{"compound": "Mn₃WO₆", "space_group": "R3̄, no. 148", "method": "r²SCAN+U", "remark": "the magnetic order is undecided", "total magnetic moment per atom [μB per atom]": 0.50}
{"compound": "Mg₂MnF₆", "space_group": "P3̄1m, no. 162", "method": "r²SCAN+U+rVV10", "remark": "the magnetic order is undecided", "total magnetic moment per atom [μB per atom]": 0.00}
{"compound": "Ni₂PdSi₄", "space_group": "R3̄m, no. 166", "method": "r2SCAN", "total magnetic moment per atom [μB per atom]": 0.00}
{"compound": "Sn₃Te₄", "space_group": "Cmmm, no. 65", "method": "r2SCAN", "total magnetic moment per atom [μB per atom]": 0.00}